First-principles data

DFT (PBEsol) gives Ga4InP2As3 [Imm2, #44] (-3% uniaxial strain along [010]) an electron band mass of 0.05 m0. DFT (PBEsol) predicts that PbCd4S3Se2 [Imm2] has an electron band mass of 0.19 m0. HSE06+D3 gives CB4Cl6O [R3m] (+4.5% shear strain between [0001] and [11-20]) (remark: doubtful: the result may have an error that comes from the set-up or the analysis) an electron band mass of 2.66 m0. DFT (PBEsol) gives CaN6 [Fddd, #70] (-3.6% biaxial strain in the (100) plane) an electron band mass of 0.79 m0. DFT (PBEsol) predicts that GeC [P3m1, #156] (at 6 GPa) has an electron band mass of 0.46 m0. DFT (PBEsol) predicts that ScMgNO [Pbcm, #57] has an electron band mass of 0.61 m0. HLE17 predicts that CaNaSbCl6 [P312, #149] has an electron band mass of 1.95 m0. DFT (PBEsol) gives WCdN2 [P63/mmc, #194] (on the lattice of ZnWN2) an electron band mass of 0.55 m0. vdW-DF gives CdKGeO3F [P-6m2, #187] (on the lattice of KSrGeO3F) an electron band mass of 0.29 m0. PBEsol+U predicts that TiPbO3 [Amm2, #38] has an electron band mass of 0.91 m0. r2SCAN meta-GGA predicts that FeAc2NaO6 [Fm-3m, #225] (remark: not the ground state) has an electron band mass of 1.44 m0. r2SCAN+D3(BJ) predicts that O1-NiO2 (+3% uniaxial strain along [0001], other dimensions held) has an electron band mass of 0.89 m0. rSCAN gives GaLuB2O6 [R-3, #148] an electron band mass of 0.58 m0. DFT (PBEsol) predicts that MgCd3Zn2S6 [Cm] has an electron band mass of 0.16 m0. rVV10 gives C5H5N3O [P-1, #2] an electron band mass of 2.11 m0. rev-vdW-DF2 gives Mo3WS6Se2 [Imm2, #44] (+1.8% shear strain between [001] and [100]) (remark: doubtful) an electron band mass of 0.67 m0. DFT (PBEsol) predicts that MoCs3O3H3 [R3, #146] has an electron band mass of 1.08 m0. rVV10 gives ZrTeHI [R3m] an electron band mass of 0.65 m0. rVV10 predicts that C18H10Cl2O2S2 [P-1, #2] (at 1.5 GPa) (remark: doubtful) has an electron band mass of 4.62 m0. optB86b-vdW predicts that CdGeCl6 [R-3, #148] has an electron band mass of 0.47 m0. DFT (PBEsol) predicts that β-NaFeO2-type MgSiN2 (at 2 GPa) has an electron band mass of 0.36 m0. DFT (PBEsol) predicts that ZnAg2SiS2Te2 [Cm, #8] has an electron band mass of 0.13 m0. vdW-DF-cx gives Al2InAs2Sb [Cm, #8] an electron band mass of 0.06 m0. DFT-LDA gives CaO [Pm-3m] an electron band mass of 0.59 m0. When CaO (phase not stated) is measured, the electron mass is 0.68 m_e (700 to 800 K, polaron, Hall mobility). DFT (PBEsol) predicts that TcRb3O4 [I-42m, #121] (+1% uniaxial strain along [100]) has an electron band mass of 1.47 m0. HSE06+D3 predicts that C4H6O2 [Fdd2, #43] (at 8 GPa) has an electron band mass of 1.36 m0. DFT-LDA predicts that Pb2HgS2Te [Cm] (remark: doubtful: the gap is so narrow that the bands may be inverted) has an electron band mass of 0.25 m0. AM05 predicts that LiCa2AgCl6 [R3] (-1% biaxial strain in the (0001) plane) has an electron band mass of 0.53 m0. HSE06 hybrid DFT predicts that Rh4Sb4SeS3 [R3, #146] (+3% biaxial strain in the (0001) plane) has an electron band mass of 2.12 m0. HSE06 hybrid DFT predicts that B5AlN4P2 [R3, #146] (+1% biaxial strain in the (0001) plane, other dimensions held) has an electron band mass of 0.70 m0. r2SCAN meta-GGA predicts that TiCa4N4 [P-1, #2] (-3% uniaxial strain along [001]) has an electron band mass of 0.55 m0. HSE12s predicts that Sr2Ca2SiGe [P-4m2, #115] (remark: doubtful) has an electron band mass of 0.46 m0.